DFT results

DFT-r2SCAN predicts that the monoclinic Pt2Zn(001) surface [No. 10] has a surface energy of 1.51 J m⁻².
DFT-r2SCAN gives the tetragonal TaNi5Be2(100) surface [No. 129] (spin-paired calculation) a surface energy of 2.87 J m⁻².
DFT-r2SCAN gives the (010) surface of Pt3Ga2Si4 [Pmmn] a surface energy of 1.17 J m⁻².
DFT-r2SCAN gives the rhombohedral LaPt3Au2(10-11) surface [No. 160] a surface energy of 1.32 J m⁻².
DFT-r2SCAN gives the (100) surface of Cu3Sb2Te3 [Pmmn] a surface energy of 0.39 J m⁻².
r²SCAN+rVV10 predicts that the CsGaSe2-mC16(010) surface has a surface energy of 0.17 J m⁻².
DFT-r2SCAN predicts that the (001) surface of Ba4WO7 [P21/c] has a surface energy of 0.64 J m⁻².
DFT-r2SCAN predicts that the rhombohedral ordered Mg0.75Zn0.25O(01-18) surface [No. 166] has a surface energy of 1.02 J m⁻².
r²SCAN+rVV10 gives the orthorhombic HgCd2F6(051) surface [No. 71] a surface energy of 0.65 J m⁻².
DFT-r2SCAN gives the (001) surface of Ca7CdZn16Sb16 [C2/m] a surface energy of 0.33 J m⁻².
r²SCAN+rVV10 predicts that the orthorhombic KCuHfS3(001) surface [No. 63] has a surface energy of 0.70 J m⁻².
r²SCAN+rVV10 gives the cubic La3NBr3(110) surface [No. 214] a surface energy of 0.61 J m⁻².